DFT results

With PBE, we obtain for a (001)-oriented surface of In in I4/mmm (18.3 Å thin film) a surface energy of 0.40 J/m2. When In (I4/mmm) is measured, the mean surface energy is 0.674 J/m² (high temperature, near melting point). With PBE, we obtain for a (10-10)-oriented surface of wurtzite GaAs in P6_3mc (3.5 Å thin film) (remark: doubtful: it includes the strain energy of another functional's geometry) a surface energy of 0.39 J/m2. Measurements on GaAs (zinc-blende, F-43m) find a surface energy of 0.86 J/m² ((110) face). With PET-OMAD-S (machine-learned potential), we obtain for a (100)-oriented surface of Si3CGe2 in I-4m2 (5.4 Å thin film) a surface energy of 1.16 J/m2. With PBE, we obtain for the (010) surface of AlBN2 in Cm (8.1 Å film) (remark: doubtful: it includes the strain energy of another functional's geometry) a surface energy of 1.34 J/m2.